With TASK, we obtain for C on O's site with added H near the interface of amorphous SiO2 on amorphous InGaZnO4 (model 2) (3.4 Å into the amorphous InGaZnO4 from interface 2) (remark: one site in one model; shallow levels aren't counted; the passivant doesn't stay bonded at the defect; includes a wider rearrangement of the stack) a thermodynamically stable charge state with EF at the valence band maximum of amorphous InGaZnO4 of 7 e and an equilibrium defect charge in the n-type limit, EF = EC of amorphous InGaZnO4 of -1 e.

Calculations on near-interfacial O_i defect in an a-Al2O3/a-InGaZnO4 stack (4.4 Å into the amorphous InGaZnO4 from interface 1, bonded to 2 O at charge +2, bonded to 2 Ga + 1 Zn at charge -2) with TASK (remark: one site in one model; shallow levels aren't counted; includes a wider rearrangement of the stack; the defect moves or rebonds away from this site) yield a thermodynamically stable charge state with EF at the valence band maximum of amorphous InGaZnO4 of 0.00 e and an equilibrium defect charge in the n-type limit, EF = EC of amorphous InGaZnO4 of -2 e.